Computed values

At the DD-r2SCANH with spin-orbit coupling level, monoclinic W2BiAgO8 (C2/m) shows an offset of the lowest direct gap above the band gap computed with DD-r²SCANH of 0.13 eV. According to DD-r2SCANH with spin-orbit coupling, tetragonal Ga2CuAsSe2 (I-4m2) has an offset of the lowest direct gap above the band gap computed with DD-r²SCANH of 0.00 eV. At the DD-r2SCANH with spin-orbit coupling level, orthorhombic ZnGeN2 (Pna2_1) shows an offset of the lowest direct gap above the band gap computed with DD-r²SCANH of 0.00 eV. According to DD-r2SCANH with spin-orbit coupling, orthorhombic Ca2BiO6As (Cmc2_1) has an offset of the lowest direct gap above the band gap computed with DD-r²SCANH of 0.01 eV. At the DD-r2SCANH level, trigonal AgHoTeS (P3m1) (remark: 4f levels left out) shows an offset of the lowest direct gap above the band gap computed with DD-r²SCANH of 0.72 eV. At the DD-r2SCANH with spin-orbit coupling level, PbSb2O6-type SrSb2O6 (P-31m) shows an offset of the lowest direct gap above the band gap computed with DD-r²SCANH of 0.19 eV. At the DD-r2SCANH with spin-orbit coupling level, CdAsO2Cl (P21/m) shows an offset of the lowest direct gap above the band gap computed with DD-r²SCANH of 0.22 eV. At the DD-r2SCANH with spin-orbit coupling level, trigonal AlGeSe3 (P-31m) shows an offset of the lowest direct gap above the band gap computed with DD-r²SCANH of 0.33 eV. According to DD-r2SCANH, cubic TiSiO4 (F-43m) has an offset of the lowest direct gap above the band gap computed with DD-r²SCANH of 0.26 eV. According to DD-r2SCANH with spin-orbit coupling, orthorhombic Y2W3O12 (Pbcn) has an offset of the lowest direct gap above the band gap computed with DD-r²SCANH of 0.06 eV. At the DD-r2SCANH with spin-orbit coupling level, Cd2GeAs4 (Pnma) shows an offset of the lowest direct gap above the band gap computed with DD-r²SCANH of 0.22 eV. At the DD-r2SCANH with spin-orbit coupling level, tetragonal Al2Zn5S8 (I-4m2) shows an offset of the lowest direct gap above the band gap computed with DD-r²SCANH of 0.00 eV. At the DD-r2SCANH with spin-orbit coupling level, monoclinic Ga2Sr3O6 (P2_1) shows an offset of the lowest direct gap above the band gap computed with DD-r²SCANH of 0.03 eV. According to DD-r2SCANH with spin-orbit coupling, tetragonal CuNaO (I4/mmm) has an offset of the lowest direct gap above the band gap computed with DD-r²SCANH of 0.18 eV. At the DD-r2SCANH level, LiSi3P3 (Pbam) shows an offset of the lowest direct gap above the band gap computed with DD-r²SCANH of 0.00 eV. According to DD-r2SCANH with spin-orbit coupling, RbCu2TaTe4 (Ama2) has an offset of the lowest direct gap above the band gap computed with DD-r²SCANH of 0.07 eV. At the DD-r2SCANH with spin-orbit coupling level, triclinic ordered Ag2Te0.5Se2.5 (P1) shows an offset of the lowest direct gap above the band gap computed with DD-r²SCANH of 0.20 eV. At the DD-r2SCANH with spin-orbit coupling level, monoclinic MgCu2SiSe2S2 (C2) shows an offset of the lowest direct gap above the band gap computed with DD-r²SCANH of 0.00 eV. At the DD-r2SCANH with spin-orbit coupling level, monoclinic MoTl2O4 (C2) shows an offset of the lowest direct gap above the band gap computed with DD-r²SCANH of 0.20 eV. At the DD-r2SCANH with spin-orbit coupling level, orthorhombic CuLaBaS3 (Pnma) shows an offset of the lowest direct gap above the band gap computed with DD-r²SCANH of 0.00 eV. At the DD-r2SCANH with spin-orbit coupling level, monoclinic ordered ZnSiAs1.5P0.5 (C2) shows an offset of the lowest direct gap above the band gap computed with DD-r²SCANH of 0.00 eV. At the DD-r2SCANH with spin-orbit coupling level, Mg4Ti5SnO16 (Cm) shows an offset of the lowest direct gap above the band gap computed with DD-r²SCANH of 0.09 eV. At the DD-r2SCANH with spin-orbit coupling level, Sr6CdZr(BO3)6 (R-3) shows an offset of the lowest direct gap above the band gap computed with DD-r²SCANH of 0.08 eV. At the DD-r2SCANH with spin-orbit coupling level, As2TeSe2 (C2/m) shows an offset of the lowest direct gap above the band gap computed with DD-r²SCANH of 0.14 eV. According to DD-r2SCANH with spin-orbit coupling, orthorhombic AlAgTeSe (I2_12_12_1) has an offset of the lowest direct gap above the band gap computed with DD-r²SCANH of 0.00 eV. According to DD-r2SCANH with spin-orbit coupling, orthorhombic Zn3AsO7B (Pna2_1) has an offset of the lowest direct gap above the band gap computed with DD-r²SCANH of 0.22 eV. At the DD-r2SCANH with spin-orbit coupling level, tetragonal SnBeAg2S4 (I-42m) shows an offset of the lowest direct gap above the band gap computed with DD-r²SCANH of 0.00 eV. According to DD-r2SCANH, monoclinic CaO2 (C2/c) has an offset of the lowest direct gap above the band gap computed with DD-r²SCANH of 0.02 eV. According to DD-r2SCANH with spin-orbit coupling, monoclinic CdAg2SiSe3S (Cm) has an offset of the lowest direct gap above the band gap computed with DD-r²SCANH of 0.11 eV. According to DD-r2SCANH, orthorhombic TiK2O3 (Pnma) has an offset of the lowest direct gap above the band gap computed with DD-r²SCANH of 0.04 eV. According to DD-r2SCANH with spin-orbit coupling, cubic MgTe (F-43m) has an offset of the lowest direct gap above the band gap computed with DD-r²SCANH of 0.00 eV. According to DD-r2SCANH with spin-orbit coupling, Ti2SnO6 (P42/mnm) has an offset of the lowest direct gap above the band gap computed with DD-r²SCANH of 0.00 eV.